Computed values

At the transition-state theory on rev-vdW-DF2//r²SCAN+rVV10 (no better than guessing on published processes) level, the initial uptake of bis(ethylcyclopentadienyl)ruthenium after the inhibitor acetic acid (100 Pa; a layer with a one-molecule gap in each cell wherever it stays, which leaves SiOCH with none) on bare Mo(110) vs. methylated a-SiO2 as a SiOCH model (2.8 nm⁻² Si-CH3, 1.4 nm⁻² OH) (gas-phase precursor at a pressure of 10 Pa) (remark: this method missed its lab check on sticking probabilities; first steps on ideal surfaces, not a film's selectivity; one patch of a glass that a learned potential made; the limits are for a further step that takes 1 s or no time; the slab may have a lower form; this approach missed its lab check on selectivity; uptake on SiOCH may be too high) shows a lower limit of log10 of the uptake-rate ratio Mo(110)/SiOCH at 150 °C of 16.2 and an upper bound on log10 of the uptake-rate ratio, Mo(110) to SiOCH, at 150 °C of 19.2.